DFT results

formula & symmetry & case & theory & remark & result \\
\hline
trigonal Mg$_3$Cd$_2$HgTe$_6$ & P3m1 & bismuth replacing mercury (Bi$_{Hg}$), sublattice concentration 1/4 & TASK & - & calculated widest gap near the Fermi level 1.087 eV; calculated gap between filled and empty levels 0.000 eV \\
tetragonal UCuBi$_2$ & P4/nmm & - & LDA & not the ground state & density of states within about 0.2 eV of the Fermi level 2.481 states/eV per atom; spin polarisation near the Fermi level 85.87 %; largest spin moment on one atom 2.112 μB \\
hexagonal La$_3$CrAl$_3$Ge$_2$ & P$\bar{6}$2m & - & r2SCAN & - & volume 22.8 Å³ per atom \\
orthorhombic TaWSi(0 1 0) surface & Ima2 & t$_{film}$ = 12.0 Å & PBEsol & - & density of states within about 0.2 eV of the Fermi level 0.735 states/eV per atom \\
WMo4Si3 & I4/mcm & - & r2SCAN+SOC & - & density of states within about 0.4 eV of the Fermi level 0.617 states/eV per atom \\
rhombohedral InGeTe & R$\bar{3}$m & - & PBEsol+D3(BJ) & - & volume 30.0 Å³ per atom \\
monoclinic Sr$_5$SnSe$_6$(0 1 0) surface & C2/m & t$_{film}$ = 19.6 Å & r2SCAN & - & surface energy 0.74 J/m² \\
tetragonal FeGe$_2$ & I4/mcm & nickel replacing iron (Ni$_{Fe}$), sublattice concentration 1/8 & PET-OMat-S (machine-learned potential) & - & substitution energy -0.01 eV \\
tetragonal Ta$_2$Mo & P4/nmm & - & EAM (force field) & without LO-TO splitting & highest zone-center phonon frequency 194 cm⁻¹ \\
orthorhombic SrSeO$_3$(1 0 0) surface & Pnma & t$_{film}$ = 6.2 Å & PBEsol & - & calculated smallest direct gap 4.583 eV \\
hexagonal HfRuGa(10$\bar{1}$0) surface & P$\bar{6}$2m & t$_{film}$ = 6.1 Å & AM05 & - & work function 3.92 eV \\
monoclinic ScAuOSe & P2$_1$ & neutral vacant scandium site (Va$_{Sc}$) (site 2 of 2), 32-site supercell & HSE06 & doubtful & calculated widest gap near the Fermi level 0.261 eV; net spin moment of the cell 0.000 μB; largest spin moment on one atom 0.000 μB \\
Co4Hf2Si3Ge & Amm2 & - & r2SCAN & - & mean distance from Ge to its 5 nearest neighbours 2.301 Å \\
trigonal Ru$_3$Ir$_2$Co(10$\bar{1}$0) surface & P$\bar{3}$m1 & t$_{film}$ = 9.2 Å & r2SCAN+rVV10 & doubtful: it includes the strain energy of another functional's geometry & surface energy 3.35 J/m² \\
trigonal Hf$_4$Se$_5$Te$_3$ & P3m1 & sulfur replacing selenium (S$_{Se}$) (site 3 of 5), sublattice concentration 1/15 & OFR2 & doubtful: the average over energy may be far from the value at the Fermi level itself, and can even change the other way & density of states within about 0.4 eV of the Fermi level 0.199 states/eV per atom \\
rhombohedral Ga$_4$BAs$_4$Sb & R3m & neutral vacant boron site (Va$_{B}$), vs. pure elements, 40 atoms/cell & PBEsol & - & formation energy -0.26 eV \\
Ta2VFe & P4/mmm & - & r2SCAN & doubtful: it includes the strain energy of another functional's geometry & formation energy -0.04 eV per atom \\
Co3In2O8 & C2/m & neutral In vacancy, 26-atom cell, from the pure elements & LDA & doubtful: it includes the strain energy of another functional's geometry & formation energy 5.32 eV \\
SnSi3C2Ge2 & Fmm2 & neutral Si vacancy (site 1 of 2), 32-atom cell & rev-vdW-DF2 & doubtful: the cells may differ in a second way, such as a distortion that only some of them made, so their differences needn't come from the stated change & density of states within about 0.4 eV of the Fermi level 0.229 states/eV per atom \\
orthorhombic BaIr$_2$In$_5$(1 0 0) surface & Immm & t$_{film}$ = 10.9 Å & LDA & - & work function 3.80 eV \\
orthorhombic Sr$_2$Au$_2$Al & Fdd2 & neutral aluminum-on-gold antisite (Al$_{Au}$), 30-site supercell & PBEsol & - & density of states within about 0.4 eV of the Fermi level 0.582 states/eV per atom \\
rhombohedral Au$_3$Cu$_2$ & R$\bar{3}$m & cadmium replacing gold (Cd$_{Au}$) (next to 9 Au and 3 Cu), sublattice concentration 1/21 & r2SCAN & - & density of states within about 0.4 eV of the Fermi level 0.294 states/eV per atom \\
monoclinic Ta$_6$Ru$_5$Rh(1 1 0) surface & C2/m & t$_{film}$ = 8.1 Å & HSE06 & doubtful: it includes the strain energy of another functional's geometry & surface energy 3.33 J/m² \\
orthorhombic La$_4$PSb$_2$As & Cmmm & - & r2SCAN & - & density of states within about 0.4 eV of the Fermi level 0.109 states/eV per atom; energy of mixing from La4PAs3 and La4PSb3 in the Cmmm structure 45.77 meV/atom \\